First-principles data

Q: What does SevenNet-l3i5 (machine-learned potential) give for Zr4Ti4Ag3Hg in I4mm?
A: The ΔE_f is -0.1 eV/atom.

Task: estimate the HSE result for Cu2ZnGeS2Se2 in C2, no. 5.
Answer: ΔE_f -0.5 eV/atom

Q: What does rSCAN give for HfW4Se10 in P-3m1 (remark: doubtful: it includes the strain energy of another functional's geometry)?
A: The ΔE_f is -0.5 eV/atom.

Q: What does GGA-PBEsol give for Ga3AlBN5 in R3m?
A: The ΔE_f is -0.7 eV/atom.

Task: estimate the MACE-MPA-0 (machine-learned potential) result for Co2Cu in P2/m, no. 10.
Answer: ΔE_f 0.1 eV/atom

Task: estimate the optB86b-vdW result for Fe2Au5Si in Pbam (remark: not the ground state; doubtful: it includes the strain energy of another functional's geometry).
Answer: ΔE_f 0.2 eV/atom

Q: What does DFT-LDA give for TiReSe4 in P-3m1 (remark: doubtful: it includes the strain energy of another functional's geometry)?
A: The ΔE_f is -0.6 eV/atom.

Q: What does HSE give for ordered Ta0.5Nb0.5Co3 in Pmm2, no. 25?
A: The ΔE_f is -0.1 eV/atom.

Task: estimate the DFT-LDA result for HfZrTi2C2N2 in C2/m, no. 12 (remark: doubtful: it includes the strain energy of another functional's geometry).
Answer: ΔE_f -1.5 eV/atom

Task: estimate the GGA-PBEsol result for Ba3SrSn2O6 in P-3m1, no. 164.
Answer: ΔE_f -2.3 eV/atom

Task: estimate the r2SCAN+rVV10 result for Hf4Ni4TlInSb2 in I-4, no. 82 (remark: doubtful: it includes the strain energy of another functional's geometry).
Answer: ΔE_f -0.6 eV/atom

Task: estimate the DFT-LDA result for Nb2Ir2GaBi in I-42d, no. 122.
Answer: ΔE_f -0.3 eV/atom